DFT results

formula	case	theory	remark	Bader charge on the attacked As atom [e]	AIM charge on the departing selenium atom [e]	Bader charge of the fluorine from the molecule [e]	Bader charge on the transferred H atom [e]
As2Se3 in non-crystalline form	reaction As-Se + HF → As-F + H-Se of one molecule with one As-Se bond, before reaction, molecule next to a 2.41 Å scissile bond chosen as representative, where the attacked arsenic has 3 Se ligands and the leaving selenium binds 2 As at 94° to the bond	r²SCAN+rVV10	a learned potential made the glass	0.52	-0.34	-0.82	0.72